Calculated properties

| Compound | Functional | N(E) within ~0.2 eV of EF [states/eV per atom] |
|---|---|---|
| A15 V₃Pt | WC | 1.384 |